DFT results

Q: What does r²SCAN+rVV10 give for platinum(100) on a NdPt2(111) substrate, coincidence cell 4?
A: The work of separation is 4.50 J/m2, the shortest nearest-neighbor distance across the interface is 2.67 Å and the work function difference (Pt minus NdPt2) is 2.13 eV.

Q: What does r²SCAN+rVV10 give for Fm-3m Mg2Sn(111) on R-3m Bi2GeTe4(0001)?
A: The work of separation is 0.440 J/m2, the shortest nearest-neighbor distance across the interface is 2.89 Å and the interface dipole (ID) is -0.662 eV.

Q: What does r²SCAN+rVV10 give for I4/mmm ZrAl3(001) on Fd-3m LaPt2(100)?
A: The work of separation is 3.71 J/m2, the shortest nearest-neighbor distance across the interface is 2.52 Å and the work function difference (ZrAl3 minus LaPt2) is 0.222 eV.

Task: estimate the r²SCAN+rVV10 result for dysprosium oxytelluride (103) on a barium stannate (110) substrate.
Answer: work of separation 1.23 J/m2, shortest nearest-neighbor distance across the interface 2.14 Å and interface dipole (ID) -0.575 eV

Task: estimate the r²SCAN+rVV10 result for hafnium nitride (100) on a silver indium oxide (01-12) substrate (remark: this method failed a lab check: work of separation).
Answer: work of separation 3.20 J/m2

Task: estimate the r²SCAN+rVV10 result for cubic boron nitride (110) on a Ba3GeO(010) substrate.
Answer: work of separation 1.11 J/m2, shortest nearest-neighbor distance across the interface 1.42 Å and interface dipole (ID) 2.05 eV

Q: What does r²SCAN+rVV10 give for Hf2Ge(112) on a monoclinic molybdenum dioxide (10-1) substrate?
A: The work of separation is 3.46 J/m2, the shortest nearest-neighbor distance across the interface is 2.01 Å and the work function difference (Hf2Ge minus MoO2) is -1.07 eV.

Q: What does r²SCAN+rVV10 give for F-43m ZnTe(110) on P31c Ge3N4(10-10)?
A: The work of separation is 1.29 J/m2, the shortest nearest-neighbor distance across the interface is 1.94 Å and the interface dipole (ID) is 0.729 eV.

Q: What does r²SCAN+rVV10 give for KLaO2(10-14) on a strontium orthotitanate (001) substrate?
A: The work of separation is 1.53 J/m2, the shortest nearest-neighbor distance across the interface is 2.40 Å and the interface dipole (ID) is 0.0449 eV.

Q: What does r²SCAN+rVV10 give for R32 Ni3S2(10-11) on Pa-3 SrN2O6(100) (remark: this method failed a lab check: work of separation)?
A: The work of separation is 0.334 J/m2.

Q: What does r²SCAN+rVV10 give for Cmc21 Ca3Ti2O7(100) on F-43m ZnSe(100)?
A: The work of separation is 1.07 J/m2, the shortest nearest-neighbor distance across the interface is 1.92 Å and the interface dipole (ID) is -2.15 eV.

Q: What does r²SCAN+rVV10 give for copper(100) on a scandium nitride (100) substrate (remark: this method failed a lab check: work of separation)?
A: The work of separation is 1.57 J/m2.

Task: estimate the r²SCAN+rVV10 result for P63/mmc Tl(0001) on Fm-3m Cu(111), fit 2.
Answer: work of separation 1.76 J/m2, shortest nearest-neighbor distance across the interface 2.61 Å and work function difference (Tl minus Cu) -1.26 eV

Q: What does r²SCAN+rVV10 give for gadolinium aluminate (001) on a tantalum pentoxide (100) substrate?
A: The work of separation is 1.42 J/m2, the shortest nearest-neighbor distance across the interface is 1.93 Å and the interface dipole (ID) is -1.05 eV.

Task: estimate the r²SCAN+rVV10 result for sodium(110) on a gadolinium aluminate (100) substrate (remark: this method failed a lab check: work of separation).
Answer: work of separation 0.705 J/m2

Task: estimate the r²SCAN+rVV10 result for LuPd(111) on a palladium(111) substrate.
Answer: work of separation 3.79 J/m2, shortest nearest-neighbor distance across the interface 2.42 Å and work function difference (LuPd minus Pd) -2.56 eV

Q: What does r²SCAN+rVV10 give for LaAsTe(001) on a strontium hafnate (101) substrate?
A: The work of separation is 1.42 J/m2, the shortest nearest-neighbor distance across the interface is 2.54 Å and the interface dipole (ID) is 1.65 eV.

Task: estimate the r²SCAN+rVV10 result for cubic carbon(100) on a potassium hexachlorostannate (100) substrate, coincidence cell 2.
Answer: work of separation 0.221 J/m2, shortest nearest-neighbor distance across the interface 3.09 Å and interface dipole (ID) 0.507 eV

Q: What does r²SCAN+rVV10 give for silicon carbide (111)A (F-43m) on a t-HfO2(101) substrate, coincidence cell 3?
A: The work of separation is 2.41 J/m2 and the shortest nearest-neighbor distance across the interface is 1.71 Å.

Q: What does r²SCAN+rVV10 give for tantalum diboride (10-11) on a Bi4Se3(0001) substrate?
A: The work of separation is 0.750 J/m2, the shortest nearest-neighbor distance across the interface is 2.67 Å and the work function difference (TaB2 minus Bi4Se3) is 0.0330 eV.

Q: What does r²SCAN+rVV10 give for strontium hafnate (010) on a calcium sulfide (100) substrate?
A: The work of separation is 1.82 J/m2, the shortest nearest-neighbor distance across the interface is 2.44 Å and the interface dipole (ID) is -0.441 eV.

Task: estimate the r²SCAN+rVV10 result for fcc cobalt(100) on a SrPd2(100) substrate.
Answer: work of separation 2.68 J/m2, shortest nearest-neighbor distance across the interface 2.49 Å and work function difference (Co minus SrPd2) 0.627 eV

Q: What does r²SCAN+rVV10 give for Nb3S4(10-10) on an orthorhombic calcium stannate (001) substrate (remark: this method failed a lab check: work of separation)?
A: The work of separation is 2.07 J/m2.

Q: What does r²SCAN+rVV10 give for titanium disilicide (010) (Cmcm) on a magnesium(0001) substrate?
A: The work of separation is 1.95 J/m2, the shortest nearest-neighbor distance across the interface is 2.72 Å and the work function difference (TiSi2 minus Mg) is 0.0647 eV.

Q: What does r²SCAN+rVV10 give for titanium nickel tin (110) on a germanium(110) substrate?
A: The work of separation is 3.30 J/m2, the shortest nearest-neighbor distance across the interface is 2.31 Å and the interface dipole (ID) is 0.0697 eV.

Q: What does r²SCAN+rVV10 give for R-3m RbLuO2(0001) on I-42d CuInSe2(101)?
A: The work of separation is 0.402 J/m2, the shortest nearest-neighbor distance across the interface is 3.49 Å and the interface dipole (ID) is -3.62 eV.

Q: What does r²SCAN+rVV10 give for KHoS2(10-14) on a tetragonal barium titanate (110) substrate, coincidence cell 2?
A: The work of separation is 1.04 J/m2, the shortest nearest-neighbor distance across the interface is 2.18 Å and the interface dipole (ID) is 0.659 eV.

Q: What does r²SCAN+rVV10 give for Pnma CaSnO3(010) on P-4m2 AlGaAs2(001) [zincblende (100)], fit 3?
A: The work of separation is 1.66 J/m2, the shortest nearest-neighbor distance across the interface is 1.93 Å and the interface dipole (ID) is -0.171 eV.

Q: What does r²SCAN+rVV10 give for Fm-3m LaSe(100) on I4/mmm Ba2PbO4(001) (remark: this method failed a lab check: work of separation)?
A: The work of separation is 2.39 J/m2.

Q: What does r²SCAN+rVV10 give for lanthanum monosulfide (100) on a tungsten disilicide (001) substrate?
A: The work of separation is 1.93 J/m2, the shortest nearest-neighbor distance across the interface is 2.87 Å and the work function difference (LaS minus WSi2) is -2.56 eV.

Q: What does r²SCAN+rVV10 give for lead iodide (0001) on a gallium arsenide (110) substrate, coincidence cell 2?
A: The work of separation is 0.204 J/m2, the shortest nearest-neighbor distance across the interface is 3.81 Å and the interface dipole (ID) is -0.146 eV.

Task: estimate the r²SCAN+rVV10 result for magnesium(10-11) on a LaCuO2(01-12) substrate (remark: this method failed a lab check: work of separation).
Answer: work of separation 0.972 J/m2